Sc4NiPt2Cu (R-3m) by DFT-PBEsol -> enthalpy of formation -0.83 eV atom⁻¹